crystal & space group & method & VB1–VB2 splitting [eV] \\
\hline
tetragonal AlScAg$_2$Te$_4$ & No. 82 & r²SCAN+rVV10 & 0.03 \\
tetragonal SnSrN$_2$ & No. 122 & r²SCAN & 0.54 \\
triclinic GaCuI$_3$Cl & No. 1 & r²SCAN+rVV10 & 0.01 \\
orthorhombic HgCaBaSb$_2$ & No. 36 & r²SCAN+rVV10 & 0.02 \\